compound  space group  system  functional  remark  result
SnGe3Se2S2  Pm  -  rev-vdW-DF2  -  mean separation ⟨d⟩ between sulfur and its 3 closest neighbors 2.537 Å
BiSbSeSTe  Cm  -  PBE+D3(BJ)  -  mean separation ⟨d⟩ between sulfur and its 3 closest neighbors 2.708 Å
Pb6TeS2Se3  Cm  -  DFT (r2SCAN)  -  mean separation ⟨d⟩ between sulfur and its 3 closest neighbors 2.855 Å; mean separation ⟨d⟩ between tellurium and its 3 closest neighbors 3.099 Å
In6Se3TeS2  Cm  -  PBE+D3(BJ)  -  mean separation ⟨d⟩ between sulfur and its 3 closest neighbors 2.548 Å; mean separation ⟨d⟩ between tellurium and its 3 closest neighbors 2.834 Å
Ga4SSe3  Cm  -  r2SCAN+D3(BJ)  -  mean separation ⟨d⟩ between sulfur and its 3 closest neighbors 2.354 Å
W3MoSe4S4  Pm  -  PBE+D3(BJ)  -  mean separation ⟨d⟩ between sulfur and its 3 closest neighbors 2.408 Å
Ga6Se3TeS2  -  sheet  DFT-PBEsol  doubtful  mean separation ⟨d⟩ between sulfur and its 3 closest neighbors 2.360 Å
Pb2SSe  Cm  -  DFT (r2SCAN)  -  mean separation ⟨d⟩ between sulfur and its 3 closest neighbors 2.842 Å
Pb2Zr2Se5S  Pm  -  rev-vdW-DF2  -  mean separation ⟨d⟩ between sulfur and its 3 closest neighbors 2.574 Å; mean separation ⟨d⟩ between selenium and its 3 closest neighbors 2.750 Å
TaZrS4  P2/m  -  PBE+D3(BJ)  -  mean separation ⟨d⟩ between sulfur and its 3 closest neighbors 2.510 Å
TaW2ZrSeS7  Pm  -  r2SCAN+D3(BJ)  -  mean separation ⟨d⟩ between sulfur and its 3 closest neighbors 2.459 Å; mean separation ⟨d⟩ between selenium and its 3 closest neighbors 2.606 Å
CsHgSbSe2S  Cmc21  -  DFT (LDA)  -  mean separation ⟨d⟩ between sulfur and its 3 closest neighbors 2.667 Å
W3TeS5  Cm  -  rev-vdW-DF2  -  mean separation ⟨d⟩ between sulfur and its 3 closest neighbors 2.420 Å; mean separation ⟨d⟩ between tellurium and its 3 closest neighbors 2.727 Å
Ti2S3O  Amm2  -  DFT-PBEsol  -  mean separation ⟨d⟩ between sulfur and its 3 closest neighbors 2.394 Å
ZrTi3S5O3  Amm2  -  DFT-PBE  -  mean separation ⟨d⟩ between sulfur and its 3 closest neighbors 2.466 Å
In4Se3S  Pm  -  DFT-PBEsol  -  mean separation ⟨d⟩ between sulfur and its 3 closest neighbors 2.573 Å; mean separation ⟨d⟩ between selenium and its 3 closest neighbors 2.683 Å